DFT results

1. C6H10N2O4 (Ibam): CHGNet 0.3.0+D3(BJ) (machine-learned potential) lowest q = 0 optical phonon frequency ν_opt (minus sign if imaginary) 63.74 cm^-1
2. orthorhombic ordered Al0.625Ga0.375N (C222), +0.75% uniaxial deformation along [100]: mBJ (remark: doubtful) hole effective mass (harmonic mean over directions) 0.648 m_0